DFT results

BuSH adsorbed on bare Cu(111), coverage 1.14 per nm², intact by vdW-DF2 (remark: the same calculation in r2SCAN+rVV10 missed its lab check) → adsorption energy E_ads (negative = exothermic) -0.63 eV